First-principles data

Calculations on an O vacancy with added F near the interface of amorphous HfO2 on amorphous In3GaZn2O8 (2.0 Å into the amorphous HfO2 from interface 1) with DFT-HSE06 (remark: one site in one model; shallow levels aren't counted) yield a charge state stable throughout the band gap of amorphous In3GaZn2O8 of 1 e.